When PtGeAs (P2₁/c) is calculated with HSE, the computed band gap is 0.20 eV. When cadmium formate dihydrate (P2₁/c) is calculated with HSE, the computed band gap is 6.56 eV. We ran HSE on Ba2PbAmO6 (P-1) and found that its computed band gap is 1.96 eV. We ran HSE on CsGdTe₂ (cesium gadolinium telluride) (P6₃/mmc) and found that its computed band gap is 1.98 eV.